Bi substituting for Mo (site 2 of 2) in Mo3WS8 (Imm2) (1 in 6) was studied in optB88-vdW, where its calculated HOMO-LUMO gap equals 0.000 eV.
Within DFT-PBEsol, the (100) face of tetragonal NiCo2Fe (I-4m2, No. 119) (slab thickness = 5.2 Å) is found to have a DOS within ~0.2 eV of EF of 1.118 states/eV per atom, a spin polarisation near the Fermi level of -73.98 % and a largest local magnetic moment (spin contribution) of 2.886 μ_B.
Within MACE-MPA-0 (machine-learned potential), a neutral Nb-site vacancy (site 1 of 2) in monoclinic TaNb2TiC4 (P2/m, No. 10) (32-atom supercell, referenced to the pure elements) is found to have a formation energy of 5.24 eV.
The (110) surface of Ru2CoNi (Pmmm) (8.4 Å film) was studied in DFT-r2SCAN, where its DOS within ~0.2 eV of EF equals 1.124 states/eV per atom, its spin polarisation near the Fermi level equals -4.11 % and its largest local magnetic moment (spin contribution) equals 1.868 μ_B.
Within r2SCANh, the (11-20) surface of Ti2Pt2GeSi (R3m) (4.2 Å film) (remark: doubtful: the step to a band edge, which was taken from another method's bands, may not hold here) is found to have an electron affinity (EA) of 3.83 eV.
Within DFT-r2SCAN, the (100) surface of Zr4AgCu (C2/m) (17.1 Å film) is found to have a DOS within ~0.2 eV of EF of 0.978 states/eV per atom.
InGaTe2 (R-3m) was studied in PW91, where its ΔHf equals -0.28 eV/atom.
The (11-20) face of rhombohedral WSiC2 (R3m, No. 160) (slab thickness = 4.7 Å) was studied in DFT-r2SCAN, where its DOS within ~0.2 eV of EF equals 0.426 states/eV per atom.
Within DFT-PBEsol, the (10-10) face of trigonal YSc2N3 (P-3m1, No. 164) (slab thickness = 8.5 Å) is found to have an average distance from each atom to its closest neighbor of 2.093 Å, a slab thickness between the outermost nuclei of 6.961 Å and a min. internuclear distance of 1.983 Å.
The (010) face of orthorhombic PtHfSi (Pnma, No. 62) (slab thickness = 7.7 Å) was studied in DFT-PBE, where its calculated energy band gap equals 0.00 eV.
A (001) film of ZrGeO4 (about 10 Å thick) was studied in DFT-r2SCAN, where its ionization potential equals 7.86 eV.
Within DFT-r2SCAN, rhombohedral GaAlIn2S6 (R3, No. 146) (remark: doubtful: it includes the strain energy of another functional's geometry) is found to have a ΔHf of -0.81 eV/atom.
Within DFT-PBEsol, a two-dimensional crystal of BiSb3Se2Te2S2 is found to have an electron affinity (EA) of 4.60 eV.
Within DFT-PBEsol, the (110) face of tetragonal PdNbY (I4mm, No. 107) (slab thickness = 6.8 Å) is found to have a DOS within ~0.2 eV of EF of 0.925 states/eV per atom.
Nb substituting for Hf in HfAl (P4/mmm) (6.25% Nb) was studied in DFT-r2SCAN, where its DOS within ~0.4 eV of EF equals 0.627 states/eV per atom.
Within LAK, the (11-20) face of hexagonal InCsO2 (P63/mmc, No. 194) (slab thickness = 5.1 Å) is found to have an electron affinity (EA) of 1.92 eV.
Within DFT (LDA), the (001) face of orthorhombic elemental sulfur (S) (Cmmm, No. 65) (slab thickness = 7.7 Å) is found to have a surface energy γ of 0.41 J m⁻².
Within HSE06@PBE, a two-dimensional crystal of Bi2Sb2Se3Te3 is found to have a calculated width of the largest electronic gap close to EF of 1.117 eV and a calculated HOMO-LUMO gap of 1.117 eV.
The (111) surface of K2S (Fm-3m) (12.5 Å film) was studied in HSE06@PBE, where its ionization potential equals 4.00 eV.
A neutral Sn interstitial in trigonal SnTiSe4 (P3m1, No. 156) (24-atom supercell) was studied in PBE+D3(BJ), where its largest local magnetic moment (spin contribution) equals 0.061 μ_B.
The (001) surface of MgCuAl2 (Cmcm) (3.6 Å film) was studied in DFT-r2SCAN, where its work function equals 4.22 eV.
The (110) surface of zinc-blende CdTe (F-43m) (9.4 Å film) was studied in PET-OMat-S (machine-learned potential), where its surface energy γ equals 0.19 J m⁻².
Al substituting for Zn in CdZnSn2O6 (R3) (1 in 4) was studied in DFT-PBE (remark: doubtful), where its substitution energy E_sub equals -2.63 eV.
Within rev-vdW-DF2, CoCrS2Br2 (Pmm2) is found to have a magnetization M of 0.50 Bohr magnetons per atom.
Within Stillinger-Weber (force field), Zn2SeTe (P3m1) is found to have a minimum optical phonon frequency ω_min at the Γ point (imaginary modes negative) of 76.22 cm^-1.
The (100) face of tetragonal NiLaSi (I41md, No. 109) (slab thickness = 6.3 Å) was studied in DFT-r2SCAN, where its DOS within ~0.2 eV of EF equals 0.764 states/eV per atom.
Within DFT-PBEsol, triclinic Ba3B6SnGeO16 (P1, No. 1) is found to have an average distance from Sn to its 4 nearest neighbors of 1.958 Å.
Within DFT-PBEsol, tetragonal SnSi (I-4m2, No. 119) is found to have a V/N of 21.0 Å^3/atom.
Within DFT-r2SCAN, monoclinic NiPdGeSi (P21/m, No. 11) is found to have a DOS within ~0.4 eV of EF of 0.321 states/eV per atom.
Within DFT-PBE, the (10-10) face of hexagonal WTiGe (P-62m, No. 189) (slab thickness = 6.1 Å) is found to have a DOS within ~0.2 eV of EF of 0.933 states/eV per atom.
A two-dimensional crystal of PtHf4S8TeSe was studied in DFT-PBE, where its ionization potential equals 5.10 eV.
A neutral Ga vacancy in GaNbS2Se2 (Pm) (24-atom cell) was studied in RPBE, where its calculated HOMO-LUMO gap equals 0.114 eV.